* C22H10Cl4N2 (P-1): r2SCAN+D3(BJ) maximum distance from H to its first-shell neighbors 1.086 Å
* C16H8F6O6S2 (P-1), at 3 gigapascals: HSE06+D3 maximum distance from H to its first-shell neighbors 1.078 Å, volume change -13.65 %
* C5H10N10O2 (P-1), at 1 gigapascals: HSE06+D3 maximum distance from H to its first-shell neighbors 1.092 Å, volume change -7.126 %
* C8H7Cl4N2O2 (P21/m), at 3 gigapascals: r2SCAN+D3(BJ) maximum distance from H to its first-shell neighbors 1.089 Å, volume change -11.31 %